Simulation summary

Compound & Symmetry & Functional & Result \\
\hline
Y2Ir12Si7 & P-3 & r²SCAN & mean Bader atomic volume of yttrium 13.7 Å3; mean Bader atomic volume of iridium 19.1 Å3; mean Bader atomic volume of silicon 8.3 Å3 \\
Sr6Au5Sb & Immm, #71 & r²SCAN & mean Bader atomic volume of strontium 19.8 Å3; mean Bader atomic volume of gold 36.5 Å3; mean Bader atomic volume of antimony 43.5 Å3 \\
Sc5Ir2 & C2/c, #15 & r²SCAN & mean Bader atomic volume of scandium 14.1 Å3; mean Bader atomic volume of iridium 38.9 Å3 \\
Tl4MnPu3O12 & Im-3m, #229 & r2SCAN+U & mean Bader atomic volume of thallium 24.2 Å3; mean Bader atomic volume of manganese 10.9 Å3; mean Bader atomic volume of plutonium 13.6 Å3; mean Bader atomic volume of oxygen 13.3 Å3 \\
Fr3Ca2Cl7 & I4/mmm & r2SCAN+rVV10 & mean Bader atomic volume of francium 43.2 Å3; mean Bader atomic volume of calcium 12.7 Å3; mean Bader atomic volume of chlorine 34.4 Å3 \\
Tl3Mn2SnF9 & P-3m1, #164 & r2SCAN+U & mean Bader atomic volume of thallium 28.1 Å3; mean Bader atomic volume of manganese 9.6 Å3; mean Bader atomic volume of tin 18.1 Å3; mean Bader atomic volume of fluorine 14.5 Å3 \\
LaPdAlGe2 & I-4m2, #119 & r²SCAN & mean Bader atomic volume of lanthanum 22.1 Å3; mean Bader atomic volume of palladium 20.8 Å3; mean Bader atomic volume of aluminum 8.9 Å3; mean Bader atomic volume of germanium 23.0 Å3 \\
AgMgTe2 & Amm2, #38 & r2SCAN+rVV10 & mean Bader atomic volume of silver 21.2 Å3; mean Bader atomic volume of magnesium 6.8 Å3; mean Bader atomic volume of tellurium 38.7 Å3 \\
Hf4GeC3 & P63/mmc, #194 & r²SCAN & mean Bader atomic volume of hafnium 12.0 Å3; mean Bader atomic volume of germanium 23.3 Å3; mean Bader atomic volume of carbon 14.0 Å3 \\
K8Br4Cl3 & C2/m, #12 & r2SCAN+rVV10 & mean Bader atomic volume of potassium 23.5 Å3; mean Bader atomic volume of bromine 47.2 Å3; mean Bader atomic volume of chlorine 42.1 Å3 \\
ThCr2Si2-type KNi2Se2 & - & r²SCAN & mean Bader atomic volume of potassium 20.1 Å3; mean Bader atomic volume of nickel 12.7 Å3; mean Bader atomic volume of selenium 27.7 Å3 \\
Pt5Cu & C2/m, #12 & r²SCAN & mean Bader atomic volume of platinum 15.6 Å3; mean Bader atomic volume of copper 10.3 Å3 \\
NaFe3Al6Si6O21(BO3)3F & R3m & r2SCAN+U & mean Bader atomic volume of sodium 9.0 Å3; mean Bader atomic volume of iron 7.9 Å3; mean Bader atomic volume of aluminum 3.2 Å3; mean Bader atomic volume of silicon 2.7 Å3; mean Bader atomic volume of boron 1.4 Å3; mean Bader atomic volume of oxygen 14.5 Å3 \\
ZrAgZn10 & Pmmm, #47 & r²SCAN & mean Bader atomic volume of zirconium 16.8 Å3; mean Bader atomic volume of silver 20.9 Å3; mean Bader atomic volume of zinc 14.8 Å3 \\
Ce5Al & P6/mmm & r²SCAN & mean Bader atomic volume of cerium 26.5 Å3; mean Bader atomic volume of aluminum 24.0 Å3 \\
BaPt2SnAs & P21/m & r²SCAN & mean Bader atomic volume of barium 24.5 Å3; mean Bader atomic volume of platinum 24.5 Å3; mean Bader atomic volume of tin 21.4 Å3; mean Bader atomic volume of arsenic 19.3 Å3 \\
NiPt4Cu4 & I4/mmm, #139 & r²SCAN & mean Bader atomic volume of nickel 10.3 Å3; mean Bader atomic volume of platinum 16.5 Å3; mean Bader atomic volume of copper 10.7 Å3 \\
Hf5Zr & P-62m, #189 & r²SCAN & mean Bader atomic volume of hafnium 23.1 Å3; mean Bader atomic volume of zirconium 19.7 Å3 \\
Ca2AuP & P21/m, #11 & r²SCAN & mean Bader atomic volume of calcium 14.0 Å3; mean Bader atomic volume of gold 33.3 Å3; mean Bader atomic volume of phosphorus 33.3 Å3 \\
nickel metavanadate (NiV2O6) & Amm2, #38 & r2SCAN+U & mean Bader atomic volume of nickel 10.5 Å3; mean Bader atomic volume of vanadium 7.1 Å3; mean Bader atomic volume of oxygen 16.5 Å3 \\
CsCaIBr2 & I4/mcm, #140 & r2SCAN+rVV10 & mean Bader atomic volume of cesium 40.3 Å3; mean Bader atomic volume of calcium 13.8 Å3; mean Bader atomic volume of iodine 53.1 Å3; mean Bader atomic volume of bromine 42.3 Å3 \\
CoS & P4/m & r²SCAN & mean Bader atomic volume of cobalt 12.6 Å3; mean Bader atomic volume of sulfur 26.7 Å3 \\
CaCu9Zn2 & I41/amd & r²SCAN & mean Bader atomic volume of calcium 13.3 Å3; mean Bader atomic volume of copper 13.9 Å3; mean Bader atomic volume of zinc 12.7 Å3 \\
Ti6AgSn & P-6m2, #187 & r²SCAN & mean Bader atomic volume of titanium 14.7 Å3; mean Bader atomic volume of silver 25.1 Å3; mean Bader atomic volume of tin 28.2 Å3 \\
Cs4RbKAs2 & P-6m2, #187 & r2SCAN+rVV10 & mean Bader atomic volume of cesium 43.0 Å3; mean Bader atomic volume of rubidium 32.7 Å3; mean Bader atomic volume of potassium 27.1 Å3; mean Bader atomic volume of arsenic 57.7 Å3 \\
CoIr4Ga5 & P4/mmm, #123 & r²SCAN & mean Bader atomic volume of cobalt 12.0 Å3; mean Bader atomic volume of iridium 18.0 Å3; mean Bader atomic volume of gallium 10.1 Å3 \\
Ta2Ni9Ag & P4/mmm & r²SCAN & mean Bader atomic volume of tantalum 12.3 Å3; mean Bader atomic volume of nickel 11.7 Å3; mean Bader atomic volume of silver 14.7 Å3 \\
Sr2Au7Ga12 & P-3, #147 & r²SCAN & mean Bader atomic volume of strontium 18.8 Å3; mean Bader atomic volume of gold 25.4 Å3; mean Bader atomic volume of gallium 16.2 Å3 \\
TiP2Se6 & R3, #146 & r2SCAN+rVV10 & mean Bader atomic volume of titanium 10.0 Å3; mean Bader atomic volume of phosphorus 15.0 Å3; mean Bader atomic volume of selenium 31.9 Å3 \\
Sr2Mg6Ag3 & P-62m, #189 & r²SCAN & mean Bader atomic volume of strontium 22.2 Å3; mean Bader atomic volume of magnesium 16.2 Å3; mean Bader atomic volume of silver 48.8 Å3 \\
BaPt4Si12 & Im-3, #204 & r²SCAN & mean Bader atomic volume of barium 22.3 Å3; mean Bader atomic volume of platinum 23.7 Å3; mean Bader atomic volume of silicon 15.2 Å3 \\
Y6FeGe2 & P-62m, #189 & r²SCAN & mean Bader atomic volume of yttrium 19.5 Å3; mean Bader atomic volume of iron 38.6 Å3; mean Bader atomic volume of germanium 37.5 Å3 \\